r²SCAN+rVV10 predicts that a vacuum-separated HfO2 (111) slab containing 5 cation planes and constructed from the non-centrosymmetric orthorhombic structure (space group Pca2_1) (polar direction c, 45 Å² surface cell with 2 H⁺ attached to the negative face and 2 OH⁻ to the positive face) (remark: the same calculation in HSE06 missed its lab check; sensitive to the arrangement of H; the k-mesh can miss a band edge) has an ionisation potential from the bulk valence band maximum at the positively polarised face of 5.62 eV and a bulk-referenced IP on the negative side of the polarization of 5.56 eV.